{"compound": "SiBiTe3", "space_group": "P-31m", "method": "r2SCAN+D3(BJ)", "mean electron effective mass [m_e]": 0.25}
{"compound": "TiRuP", "space_group": "P31m", "system": "As substituting for P (next to 6 Ru and 3 Ti), 1 in 9", "method": "DFT-r2SCAN", "lattice constant a [Å]": 6.225, "lattice constant c [Å]": 3.704, "mean distance from the doped site to its 9 nearest neighbours [Å]": 2.538, "change in volume per atom [%]": 1.185}
{"compound": "hexagonal La3Rh2NiSn3", "space_group": "P-62m", "system": "(10-10) facet, 12.9-Å-thick slab", "method": "DFT-HSE06", "calculated band gap [eV]": 0.00}
{"compound": "orthorhombic NbWMo2Co12", "space_group": "Imm2", "system": "neutral cobalt vacancy (site 2 of 6), supercell size: 32 atoms, reference: pure elements", "method": "DFT-r2SCAN", "remark": "doubtful", "formation energy [eV]": 1.85}
{"compound": "monoclinic La2NiAu2", "space_group": "C2/m", "method": "DFT-PBEsol", "elastic Debye temperature [K]": 169.8}
{"compound": "orthorhombic V4AlB5", "space_group": "Amm2", "method": "PET-MAD-S 1.6 (machine-learned potential)", "remark": "doubtful: the cell and its end members may not have kept one structure", "energy of mixing from V2B3 and V2Al3 in the Cmcm structure [meV/atom]": 75.95}
{"compound": "cubic Y6In2C", "space_group": "Fm-3m", "method": "DFT-PBEsol", "density of states within about 0.2 eV of the Fermi level [states/eV per atom]": 0.701, "shear modulus (Hill average) [GPa]": 43.63, "Young's modulus (Hill average) [GPa]": 106.2, "elastic constant C11 [GPa]": 112.8, "elastic constant C12 [GPa]": 37.27, "elastic constant C44 [GPa]": 48.07}
{"compound": "tetragonal In3Al2AsSb4", "space_group": "I-4m2", "method": "DFT-HSE06", "volume [Å³/atom]": 31.2}
{"compound": "CsCl-type CoSi", "space_group": "Pm-3m", "system": "Pd substituting for Co, 1 in 16", "method": "DFT-r2SCAN", "substitution energy [eV]": 1.44}
{"compound": "Cs2PbBrI3", "space_group": "Immm", "method": "DFT-HSE06", "calculated smallest direct gap [eV]": 2.508}
{"compound": "tetragonal ScZrN2", "space_group": "P4/mmm", "system": "(110) facet, 9.0-Å-thick slab", "method": "PET-OMat-S (machine-learned potential)", "surface energy [J/m2]": 1.19}
{"compound": "trigonal MgYCuP2", "space_group": "P3m1", "system": "(11-20) facet, 8.0-Å-thick slab", "method": "WC", "remark": "doubtful: it includes the strain energy of another functional's geometry", "surface energy [J/m2]": 1.22}